Computed values

Compound & System & Functional & Remark & Result \\
\hline
α-cristobalite SiO2(101) with 4.9 single silanols per nm² & C atom (in C7H11HfO2; bonded to H, 2 C and Hf; one of 4 alike) of the adsorbed product of the step O-Hf(MeCp)2(OMe)* + H2O → O-Hf(MeCp)(OH)(OMe)* + MeCpH (earlier: Hf(MeCp)2Me(OMe) binds at O-H and loses Me as CH4), coverage 0.61 per nm² & r2SCAN+rVV10 & the product may have lower forms & C-H bond distance 1.08 angstrom; carbon–carbon bond length 1.42 angstrom; C-Hf bond distance 2.50 angstrom; vertical distance above the highest heavy atom of the adsorbate-free surface 3.5 angstrom \\
Cl-terminated Si(100)-(2×1) (one Cl per dimer atom) & C atom (in C3H6O; bonded to 3 H and C; one of 2 alike) of reacted acetone (inserted into a surface Si-Si bond), at a coverage of 0.85/nm² & r2SCAN+rVV10 & other products may be lower & C-H bond distance 1.09 angstrom; carbon–carbon bond length 1.52 angstrom; vertical distance above the highest heavy atom of the adsorbate-free surface 0.7 angstrom \\